{"formula": "InPd4Si3Sr2", "sg": "P-4m2", "xc": "r2SCAN", "electric field gradient Vzz at Sr [×10²¹ V/m²]": 2.42, "(Vxx − Vyy)/Vzz at the Sr site": 0.22, "magnitude of e²qQ/h at the Sr site [MHz]": 17.9, "Sr NQR frequency ν_NQR (highest line) [MHz]": 2.96, "electric field gradient Vzz at In [×10²¹ V/m²]": -5.66, "(Vxx − Vyy)/Vzz at the In site": 0.00}
{"formula": "ordered PbBr1.5Cl0.5", "sg": "C2/m", "xc": "r2SCAN", "r2SCAN-calculated gap in the absence of spin-orbit effects [eV]": 3.40}
{"formula": "YPdAuZn", "sg": "R3m", "xc": "r2SCAN", "position of the reflectivity dip [nm]": 400, "minimum reflectance of the dip [%]": 40}
{"formula": "C2H12ClNNa2O8P2", "sg": "P21/m", "xc": "r2SCAN+rVV10", "mean Bader charge on sodium atoms [e]": 0.89, "mean Bader charge on carbon atoms [e]": -0.44, "mean Bader charge on phosphorus atoms [e]": 3.65, "mean Bader charge on oxygen atoms [e]": -1.46, "mean Bader charge on nitrogen atoms [e]": -1.16, "mean Bader charge on hydrogen atoms [e]": 0.46}
{"formula": "La3Pd4Ga2", "sg": "C2/m", "xc": "r2SCAN", "elastic constant C44 [GPa]": 9.7, "elastic constant C55 [GPa]": 21.9, "elastic constant C66 [GPa]": 15.5, "elastic constant C15 [GPa]": -8.6, "elastic constant C25 [GPa]": -15.4, "elastic constant C35 [GPa]": -3.5}
{"formula": "TiTaMnCo", "sg": "P4mm", "xc": "r2SCAN", "mean Bader charge on titanium atoms [e]": 1.28, "mean Bader charge on tantalum atoms [e]": 0.76, "mean Bader charge on manganese atoms [e]": -0.93, "mean Bader charge on cobalt atoms [e]": -1.11}
{"formula": "Sr3MgBr8", "sg": "C222", "xc": "HSE06", "calculated smallest direct band-gap energy Eg,dir [eV]": 5.61, "calculated Eg^SOC [eV]": 5.57}
{"formula": "EuMnO3Rb", "sg": "Cmcm", "xc": "r2SCAN+U", "distance between the nearest manganese and oxygen atoms [Å]": 1.94, "distance between the nearest europium and oxygen atoms [Å]": 2.35, "distance between the nearest rubidium and oxygen atoms [Å]": 3.02}
{"formula": "Al3Ca5", "sg": "I4/mcm", "xc": "r2SCAN", "elastic constant C11 [GPa]": 47.9, "elastic constant C12 [GPa]": 25.1, "elastic constant C13 [GPa]": 22.8, "elastic constant C33 [GPa]": 39.3, "elastic constant C44 [GPa]": 23.9, "elastic constant C66 [GPa]": 29.6}
{"formula": "In2IrNi", "sg": "P4/mmm", "xc": "r2SCAN", "shear modulus [GPa]": 56.9, "modulus of elasticity [GPa]": 153, "Poisson's ratio": 0.34, "D_calc [g/cc]": 12.5, "inverse volume compressibility [GPa]": 163, "universal anisotropy": 1.2}
{"formula": "HfTi2Ir3", "sg": "P4/mmm", "xc": "r2SCAN", "elastic constant C11 [GPa]": 358, "elastic constant C12 [GPa]": 163, "elastic constant C13 [GPa]": 182, "elastic constant C33 [GPa]": 369, "elastic constant C44 [GPa]": 83.8, "elastic constant C66 [GPa]": 77.6}
{"formula": "AlNb2Zr", "sg": "Cmcm", "xc": "r2SCAN", "mean Bader charge on zirconium atoms [e]": 1.09, "mean Bader charge on niobium atoms [e]": -0.04, "mean Bader charge on aluminum atoms [e]": -1.02}
{"formula": "La6Ge2SbSe3", "sg": "C2/m", "xc": "r2SCAN+rVV10", "average interband contribution to Im(ε) in the 800–2500 nm range": 6.0}
{"formula": "CoFe6Si", "sg": "P4/mmm", "xc": "r2SCAN", "remark": "metallic, and in good metals electrons carry most of the heat", "B/G ratio": 2.07, "longitudinal speed of sound [km s⁻¹]": 6.24, "transverse wave speed cT [km s⁻¹]": 3.38, "average elastic wave velocity vm [km s⁻¹]": 3.78, "Debye temp. [K]": 499, "theoretical minimum κL [W m-1 K-1]": 1.4}
{"formula": "CuIn4Pd15", "sg": "P4/mmm", "xc": "r2SCAN", "reflectance at 450 nm [%]": 57, "reflectance at 550 nm [%]": 65, "reflectance at 633 nm [%]": 61, "reflectance at 650 nm [%]": 61}
{"formula": "CrF6GeMn", "sg": "Cc", "xc": "r2SCAN+U", "cell volume per atom [Å³ per atom]": 15.6}
{"formula": "As2Ca2Pt", "sg": "C2/m", "xc": "r2SCAN", "bare conduction-electron plasma energy Ep [eV]": 2.28, "minimum unscreened ħω_p over polarizations [eV]": 1.68, "lowest-energy plasmon [eV]": 14.83, "solar absorptance of an opaque sample [%]": 60, "visible light transmittance of a 10 nm film [%]": 36, "width of the hyperbolic frequency range [eV]": 0.00}
{"formula": "HfPt4Si2Y", "sg": "Amm2", "xc": "r2SCAN", "plasma frequency [eV]": 3.19, "root-mean-square Fermi velocity [×10⁵ m/s]": 4.87, "ρ0 × λ [×10⁻¹⁶ Ω m²]": 25.4, "minimum unscreened plasma frequency [eV]": 1.99, "largest principal plasma frequency [eV]": 3.96, "resistivity–mean free path product along the best axis [×10⁻¹⁶ Ω m²]": 18.7}
{"formula": "Ga3La4Rh", "sg": "Pmm2", "xc": "r2SCAN", "ΔHf [eV per atom]": -0.69}
{"formula": "Mg4Ga", "sg": "Imma", "xc": "r2SCAN", "L* (CIELAB colour)": 94, "CIE a*": 0.00, "CIE 1976 b* coordinate": -1, "C* value in CIELAB color space": 1}
{"formula": "NS3Te3Y8", "sg": "R-3m", "xc": "r2SCAN+rVV10", "average interband contribution to Im(ε) in the 800–2500 nm range": 26}
{"formula": "Bi5La2Sn", "sg": "Cmmm", "xc": "r2SCAN+rVV10", "elastic constant C11 [GPa]": 64.4, "elastic constant C12 [GPa]": 55.9, "elastic constant C13 [GPa]": 53.3, "elastic constant C22 [GPa]": 69.2, "elastic constant C23 [GPa]": 53.2, "elastic constant C33 [GPa]": 66.7}
{"formula": "BaCrCsO4", "sg": "P21/m", "xc": "r2SCAN+U", "magnetic moment [μB/atom]": 0.14}
{"formula": "HfIrNi4", "sg": "F-43m", "xc": "r2SCAN", "reflectance at 450 nm [%]": 57, "reflectance at 550 nm [%]": 59, "reflectance at 633 nm [%]": 60, "reflectance at 650 nm [%]": 61}